DFT results

COH adsorbed on Mo(111) | rev-vdW-DF2 | shortest C–Mo bond length between adsorbate and surface: 2.10 Å | shortest O–Mo bond length between adsorbate and surface: 2.33 Å | intramolecular C–O bond length of the adsorbed species: 1.43 Å | intramolecular O–H bond length of the adsorbed species: 0.99 Å